* Si–H bond cleavage in Si(SiH3)3-H (Si cluster model) by H2O in aqueous solution, competing associative path, not the lowest found, 6 extra explicit waters, pure water: ωB97M-V/SMD//B3LYP-D4 (remark: this method missed its lab check) Gibbs energy barrier at 25 °C (largest rise from the reactants or any minimum reached first) 148.6 kJ/mol
* Si–Si bond oxidation in Si(SiH3)(OH)2-SiH3 (Si cluster model) by aqueous HO2⁻, 4 extra explicit H2O, [etchant] = 1 M, multistep oxidation pathway: PBE0-D3(BJ)/SMD//B3LYP-D4 (remark: this method missed its lab check) Gibbs energy barrier at 25 °C (largest rise from the reactants or any minimum reached first) 42.0 kJ/mol, log10 of the Eyring rate per bond in s⁻¹ (25 °C, 1 mol/L of etchant) 5.4
* aqueous cleavage of the Si-O bond of SiF3-OSO2OH (a cluster model of SiO2 in sulfuric acid) by water (helped by H3PO4), plus 3 explicit H2O, etchant conc. 1 M, proceeding associatively: ωB97M-V/SMD//B3LYP-D4 (remark: this method missed its lab check; a lower path may exist) Gibbs energy barrier at 25 °C (largest rise from the reactants or any minimum reached first) 28.1 kJ/mol
* rupture of the Si–N linkage of Si(NH2)F2–NHSiH3 (a molecular model of silicon nitride) by H3PO4 and H3O⁺ acting together in water, 1 M pre-complexed etchant, +3 explicit H2O, associative route: PBE0-D3(BJ)/SMD//B3LYP-D4 (remark: this method missed its lab check; probably overstates the barrier, as another protonated group would leave first; ωB97M-V's Si-N barriers are far below those from measured etch rates) Gibbs energy barrier at 25 °C (largest rise from the reactants or any minimum reached first) 51.3 kJ/mol, log10 of the Eyring rate per bond in s⁻¹ (25 °C, 1 mol/L of preassociated etchant) 3.8
* the aqueous cleavage of the Si-Br bond of Si(SiH3)3-Br (a cluster model of silicon after a halogen's etch) by acid hydrolysis with H3O⁺, 6 further explicit waters, etchant at 1 mol/L, associative path: PBE0-D3(BJ)/SMD//B3LYP-D4 (remark: this method missed its lab check; probably too high, as the hydronium must stay beside the bond) Gibbs energy barrier at 25 °C (largest rise from the reactants or any minimum reached first) 39.9 kJ/mol, log10 of the Eyring rate per bond in s⁻¹ (25 °C, 1 mol/L of etchant) 5.8
* acidic Zn–Se hydrolysis (cluster: Zn(OH)(H2O)2-SeH, model for: ZnSe, etchant: aq. H3O⁺), hydrolytic pathway, 1 M etchant, 3 added explicit waters: r²SCAN-D4/SMD//B3LYP-D4 (remark: this method missed its lab check; the metal has fewer neighbors than in many solids, so may react far more easily than its film; the metal may hold too few waters; ωB97M-V's barriers on metals are below measured ones) Gibbs energy barrier at 25 °C (largest rise from the reactants or any minimum reached first) 47.7 kJ/mol, log10 of the Eyring rate per bond in s⁻¹ (25 °C, 1 mol/L of etchant) 4.4
* the aqueous oxidation of the Ge-H bond of GeH(SiH3)2-H (a cluster model of SiGe) by H2SO5, 3 further explicit waters, etchant at 1 mol/L, its parts already together, one-step oxidation: r²SCAN-D4/SMD//B3LYP-D4 (remark: this method missed its lab check; B3LYP-D4 and ωB97M-V disagree, so the saddle may be misplaced; ωB97M-V's barriers for Ge and SiGe are far above those from measured etch rates) Gibbs energy barrier at 25 °C (largest rise from the reactants or any minimum reached first) 71.0 kJ/mol, log10 of the Eyring rate per bond in s⁻¹ (25 °C, 1 mol/L of preassociated etchant) 0.4
* aqueous cleavage of the Si-Si bond of Si(NH2)3-SiH3 (a cluster model of silicon-rich nitride) by F⁻, plus 3 explicit H2O, etchant conc. 1 M, proceeding associatively: PBE0-D3(BJ)/SMD//B3LYP-D4 (remark: this method missed its lab check) Gibbs energy barrier at 25 °C (largest rise from the reactants or any minimum reached first) 61.3 kJ/mol, log10 of the Eyring rate per bond in s⁻¹ (25 °C, 1 mol/L of etchant) 2.0
* the aqueous cleavage of the Si-Si bond of Si(SiH3)F2-SiH3 (a cluster model of silicon) by OH⁻, 1 further explicit water, etchant at 1 mol/L, an alternative to the lowest path found, associative path: LC-ωPBE-D3(BJ)/SMD//B3LYP-D4 (remark: this method missed its lab check; rough, as a constrained structure stands in for a saddle; with so few waters the barrier may be far off) Gibbs energy barrier at 25 °C (largest rise from the reactants or any minimum reached first) 58.3 kJ/mol
* aqueous-phase hydrolysis of the Ge-Si linkage by water in the Ge(SiH3)(OH)2-SiH3 cluster representing SiGe, no explicit water beyond the model, etchant concentration 1 mol·L⁻¹, direct mechanism, no adduct formed: ωB97M-V/SMD//B3LYP-D4 (remark: this method missed its lab check; ωB97M-V's barriers for Ge and SiGe are far above those from measured etch rates) Gibbs energy barrier at 25 °C (largest rise from the reactants or any minimum reached first) 180.3 kJ/mol, log10 of the Eyring rate per bond in s⁻¹ (25 °C, in pure water) -18.8
* oxidation of the Si–Ge bond in the SiGe cluster model SiF3-Ge(SiH3)3 by H2O2 in aqueous solution, 3 extra explicit H2O, [etchant] = 1 M, multistep oxidation pathway: LC-ωPBE-D3(BJ)/SMD//B3LYP-D4 (remark: this method missed its lab check; ωB97M-V's barriers for Ge and SiGe are far above those from measured etch rates) Gibbs energy barrier at 25 °C (largest rise from the reactants or any minimum reached first) 74.1 kJ/mol, log10 of the Eyring rate per bond in s⁻¹ (25 °C, 1 mol/L of etchant) -0.2
* Si–H hydrolysis step for Si(SiH3)2(OH)-H in water, facilitated by NH3 (silicon cluster model), plus 3 explicit H2O, etchant conc. 1 M, proceeding associatively: LC-ωPBE-D3(BJ)/SMD//B3LYP-D4 (remark: this method missed its lab check; rough, as its top isn't a saddle) Gibbs energy barrier at 25 °C (largest rise from the reactants or any minimum reached first) 73.2 kJ/mol, log10 of the Eyring rate per bond in s⁻¹ (25 °C, 1 mol/L of etchant) 0.0
* Si-C bond breaking by F⁻ in the water-solvated SiF3-CH3 cluster model of a low-dielectric-constant organosilicate, plus 6 explicit H2O, etchant conc. 1 M, proceeding associatively: r²SCAN-D4/SMD//B3LYP-D4 (remark: this method missed its lab check) Gibbs energy barrier at 25 °C (largest rise from the reactants or any minimum reached first) 108.0 kJ/mol, log10 of the Eyring rate per bond in s⁻¹ (25 °C, 1 mol/L of etchant) -6.1
* aqueous H2O2 oxidation of the Si-C bond in a Si(OH)F2-CH3 cluster representing low-k SiCOH, 3 extra explicit H2O, [etchant] = 1 M, multistep oxidation pathway: ωB97M-V/C-PCM//B3LYP-D4 (remark: this method missed its lab check; probably too high, as this functional overestimates saddles with a long O-O bond) Gibbs energy barrier at 25 °C (largest rise from the reactants or any minimum reached first) 147.0 kJ/mol, log10 of the Eyring rate per bond in s⁻¹ (25 °C, 1 mol/L of etchant) -13.0
* breaking of the W-O bond in a cluster model of WO3, WO2(OH)-OWO2OH, on reaction with HF2⁻ in the aqueous phase, 1 further explicit water, etchant at 1 mol/L, an alternative to the lowest path found, direct path with no adduct: ωB97M-V/C-PCM//B3LYP-D4 (remark: this method missed its lab check; the metal has fewer neighbors than in many solids, so may react far more easily than its film; the metal may hold too few waters; with so few waters the barrier may be far off; ωB97M-V's barriers on metals are below measured ones; forms with a further bridge, which can be much lower, were left out) Gibbs energy barrier at 25 °C (largest rise from the reactants or any minimum reached first) 5.2 kJ/mol
* the aqueous cleavage of the Sn-O bond of Sn(CH3)(OH)2-OSn(OH)2CH3 (a cluster model of a tin-oxo resist) by H3PO4, 3 further explicit waters, etchant at 1 mol/L, an alternative to the lowest path found, a path on which the metal first binds the new group: ωB97M-V/SMD//B3LYP-D4 (remark: this method missed its lab check; rough, as a constrained structure stands in for a saddle; the metal has fewer neighbors than in many solids, so may react far more easily than its film; the metal may hold too few waters; ωB97M-V's barriers on metals are below measured ones; forms with a further bridge, which can be much lower, were left out) Gibbs energy barrier at 25 °C (largest rise from the reactants or any minimum reached first) 26.2 kJ/mol